First-principles data

hexagonal La2O3 (space group P-3m1), Ge on La's site next to Ge on La's site, charge +1, spin 1/2, about C1 symmetry, nucleus: La with 7 O at 2.34 to 2.76 Å, 3.44 Å from the atom with the most spin, mean of 2 alike by hybrid DFT (HSE06) (remark: this charge is never the stable one; the isotropic part lacks core polarization) → principal ¹³⁹La hyperfine value (smallest in size) 14.0 MHz, principal ¹³⁹La hyperfine value (middle in size) 15.6 MHz, principal ¹³⁹La hyperfine value (largest in size) 20.6 MHz